clean Mo(110) surface, H2 adsorbed on a full inhibitor layer of benzenethiol (bound by PhSH → C6H5* + S* + ½ H2; 2.0 per nm²), 1.54 nm² supercell; r2SCAN+rVV10; shortest distance from the molecule's H to the surface's H 2.39 Å; net Bader charge of the adsorbed molecule -0.01 e